an orthorhombic SnSi(100) slab (Pmma, #51) (6.4 Å layer with hydrogen surface passivation) was studied in GGA-PBE, where its ionization energy equals 3.87 eV.
a B11 TiCu(110) slab (4.4 Å slab) was studied in DFT-LDA (remark: doubtful: it includes the strain energy of another functional's geometry), where its surface energy equals 2.09 J/m2.
a rhombohedral GaAlO3(0001) slab (R-3, #148) (17.9 Å slab) was studied in GGA-PBE, where its mean distance to the nearest neighbour equals 1.882 Å, its distance between the film's outermost nuclei equals 15.91 Å and its shortest distance between two atoms equals 1.790 Å.
Measurements on YPb3 (Pm-3m) find a formation enthalpy of -112.1 kJ/mol (direct isoperibol calorimetry). cubic YPb3 (Pm-3m, #221) was studied in DFT-LDA (remark: doubtful: it includes the strain energy of another functional's geometry), where its formation energy equals -0.33 eV/atom.